Formula	Space group	Case	Functional	Work function [eV]
yttrium titanium ruthenium silicide YTiRuSi2	I-4m2	(101) slab, Ti termination above Si	DFT-r2SCAN	3.20
magnesium molybdenum nitride MgMoN2	P63/mmc	(0001) slab, a half layer of Mg termination above N	DFT-r2SCAN	3.16
Y4GeS3	I4/mmm	(100) slab, Y4GeS3 termination above Y4GeS3	DFT-r2SCAN	2.72
Er2Fe2Si2C	C2/m	(100) slab, a half layer of Er termination above Si	DFT-r2SCAN	3.56